When a pair made of nitrogen at an interstitial site and a substitutional tin impurity ($\mathrm{N_{i}}$–$\mathrm{Sn_{Si}}$) in Si (charge 0, spin 1/2, about Cs symmetry, nucleus: Si with 3 Si at 2.34 to 2.37 Å and 1 Sn at 2.64 Å, 5.77 Å from the atom with the most spin) is calculated with r2SCAN on HSE06 geometries (remark: sensitive to the k-mesh), the spin-up minus spin-down electron count in the atom's Voronoi cell is 0.083 electrons.